With Meep, on r2SCAN+U, we obtain for NiSb2O6 (space group P42/mnm) (gap: own, wavelength: 273, period: 110, width: 33, height: 165) a wire-grid extinction ratio at 273 nm of 8.4 dB and a wire-grid transmittance at 273 nm of 72 %.